Calculated properties

Q: What does SOGGA give for Nb3Al2C (space group P4132)?
A: The calculated highest occupied to lowest unoccupied eigenvalue gap is 0.000 eV.